DFT results

formula, space group, functional, remark, result
post-perovskite NaZnF3, -, HSE06, -, calculated band gap 6.76 eV
C15H10ClFO2S, P-1, r2SCAN + SOC, -, r2SCAN E_g w/ SOC 2.72 eV
Ta6NiSn2, No. 189, r²SCAN, -, C11 281 GPa; C12 149 GPa; C13 136 GPa; C33 266 GPa; C44 79.5 GPa
Ca2Au9Ga3, C222, r²SCAN, -, maximum ρλ over the transport axes 22.2 ×10⁻¹⁶ Ω m²
VCrMnAl, No. 216, r2SCAN + SOC, -, m_orb(V) for M ∥ a -0.017 μB; m_orb(Cr) for M ∥ a -0.006 μB; m_orb(Mn) for M ∥ a 0.012 μB; m_orb(Al) for M ∥ a 0.003 μB
Ba3(BO3)Br3, P-1, r2SCAN+rVV10, -, electron DOS effective mass 0.45 m0; N_C (300 K) 7.6e+18 cm^-3; spacing of the two lowest CBs 0.37 eV; effective mass of a hole (m*_h) 41 m0; DOS effective mass m*_DOS (holes) 12 m0; N_V (300 K) 9.8e+20 cm^-3
VWSi4, No. 12, r²SCAN, -, total DOS at the Fermi energy calculated with SOC 0.31 per eV per atom; E_coh (SOC) 5.49 eV/atom
CoPt2, No. 141, r²SCAN, -, atomic volume 14.2 Å³ per atom
Pd5As, No. 12, r²SCAN, -, "absorption cross section per particle volume (C_abs/V) for a small sphere immersed in water, 400 to 700 nm 18 μm²/μm³; absorption cross section per particle volume (C_abs/V) for a small sphere immersed in water, 700 to 1350 nm 4.0 μm²/μm³"
ordered Hf0.5Ti0.5F3, No. 166, r2SCAN+U, -, paramagnetic Curie–Weiss temperature -11 K
Ca2Cu3AuSn4, No. 115, r²SCAN, -, atomic volume 21.8 Å³ per atom
K3Fe2Se4, No. 62, r2SCAN+rVV10, -, E_above_hull 0.0 meV/atom; E_coh 3.62 eV/atom; density 3.67 g cm⁻³
BaAg2HfSe4, No. 23, r2SCAN+rVV10 shifted to the HSE06 gap, -, calculated onset energy in excess of the band gap E_g 0.43 eV; threshold energy for direct absorption of 10 per micrometer 2.86 eV; direct absorption coefficient at 589 nm 2.7 per μm; ideal solar cell efficiency for a 0.5 μm thick absorber with direct absorption only 17.7 %
DyTeI, No. 59, r2SCAN+rVV10, -, conduction-band effective mass 0.70 m0
LaCuO2, No. 194, r²SCAN, -, ΔE(VB1–VB2) 0.00 eV
Ti3V3Ga2, No. 25, r²SCAN, -, largest sphere-integrated spin magnetisation 1.57 μB
Rh2Ir, Immm, r²SCAN, -, distance between nearest rhodium atoms 2.66 Å; nearest-neighbour bond length d(Rh–Ir) 2.69 Å
MgZrCo4, No. 216, r²SCAN, -, d ln M/d ln V 1.36; bulk modulus (K) 142 GPa
KAgGaF6, C2, r²SCAN, -, atomic volume 16.4 Å³ per atom
CaDyCuSe3, No. 63, HSE06, 4f levels left out, calculated E_g^dir 2.09 eV
VMn3Pd12, No. 123, r²SCAN, -, magnetisation μ_0M 0.66 T; spin polarisation P(E_F) -42 %
(CNS3Br)(AsF6), No. 2, r2SCAN+rVV10, -, conduction-band effective mass 12.00 m0
CaPdPt, No. 74, r²SCAN, -, reflectance at 450 nm 50 %; reflectance at 550 nm 55 %; reflectance at 633 nm 65 %; reflectance at 650 nm 66 %
CdAl2Se2S2, No. 5, r²SCAN, -, E_f -1.06 eV/atom